Computed values

According to r²SCAN on HSE06 geometries, a pair made of a substitutional Li impurity at the Ga site and the H interstitial in wurtzite GaN (No. 186) (charge +1, spin 1, about Cs symmetry, nucleus: N with 4 Ga at 1.94 to 1.96 Å, 3.0 Å from the atom with the most spin, mean of 2 alike) (remark: in a test radical the isotropic part was over 25% off the all-electron value) has a ¹⁴N Fermi contact hyperfine constant of 2.30 MHz and a nitrogen-14 anisotropic hyperfine parameter (A∥ − a)/2 of 1.84 MHz.
At the DD-PBE0 on HSE06 geometries level, a pair made of a substitutional Ca impurity at the Al site and a substitutional Ge impurity at the Al site in wurtzite AlN (charge +1, spin 1/2, about C1 symmetry, nucleus: N with 4 Al at 1.86 to 1.91 Å, 2.78 Å from the atom with the most spin) shows a ¹⁴N Fermi contact hyperfine constant of 3.94 MHz, a nitrogen-14 anisotropic hyperfine parameter (A∥ − a)/2 of 3.20 MHz, a quadrupolar coupling constant CQ for nitrogen-14 of -0.10 MHz and a Voronoi atomic spin population ρ of 0.055 electrons.